At the HSE06 on r²SCAN geometries level, an O atom (bonded to 3 In and 1 Ga; 3.40 Å from the defect) at an O vacancy holding one H (charge -1; as H on metal; the missing O was bonded to 3 In and 1 Ga; nearest metals In at 1.6 Å, In at 1.8 Å, In at 2.2 Å, Zn at 3.5 Å and Ga at 3.6 Å) in amorphous form of InGaZnO4 (remark: such values missed their lab check; a learned potential made the glass; metals trap two of the electrons, and in HSE06 such forms are almost never as stable as charge +1) shows a quadrupole coupling C_Q of ¹⁷O of 1.69 MHz.